DFT results

Ti2Zn2Al (I4/mmm), (001) surface by RPBE → adsorption energy of CO by RPBE -0.42 eV
Pt₅Sc₆Ge (P2/m, #10) by RPBE → adsorption energy of CO by RPBE -0.829 eV